First-principles data

transition-state theory on rev-vdW-DF2//r2SCAN+rVV10 (no better than guessing on published processes) gives the initial uptake of (2,4-dimethylpentadienyl)(ethylcyclopentadienyl)ruthenium after the inhibitor acetylacetone (enol) (100 Pa; a layer with a one-molecule gap in each cell wherever it stays) on clean Ru(0001) vs. amorphous SiO2 with 4.1 OH/nm² (precursor pressure of 10 Pa) (remark: this method missed its lab check on sticking probabilities; first steps on ideal surfaces, not a film's selectivity; one patch of a glass that a learned potential made; the slab has a lower form; this approach missed its lab check on selectivity; uptake on Ru(0001) may be too high; uptake on SiO2 is rough) a log10 uptake rate on Ru(0001) minus log10 uptake rate on SiO2 at 250 °C of 6.4 and a log10 uptake rate on Ru(0001) minus log10 uptake rate on SiO2 at 350 °C of 4.4.